{"compound": "NbWRh2Ni4", "space_group": "Cmmm", "method": "WC", "remark": "doubtful: it includes the strain energy of another functional's geometry", "alloy formation enthalpy from the P4/mmm parent compounds WRhNi2 and NbRhNi2 [meV atom⁻¹]": 6.261}